DFT results

TlBa2PbTi2Nb2O12 (space group P-4m2)
functional: r2SCAN meta-GGA
V/N: 13 Å3/atom

Ba<sub>2</sub>NiTiO<sub>5</sub> (space group P4/mmm, No. 123)
functional: r2SCAN+rVV10
V/N: 13 Å3/atom

chalcopyrite MgSiAs<sub>2</sub>
functional: r2SCAN meta-GGA
V/N: 23 Å3/atom

RbCu<sub>2</sub>VTe<sub>4</sub> (space group Ama2, No. 40)
functional: r2SCAN+rVV10
V/N: 30 Å3/atom